Simulation summary

[r2SCAN+rVV10] Ba2Sb (space group Cmcm): net spin magnetic moment including spin–orbit interaction = 0.89 μB per formula unit
[r²SCAN] Hf2Ni9Y (space group R-3m): net spin magnetic moment including spin–orbit interaction = 0.64 μB per formula unit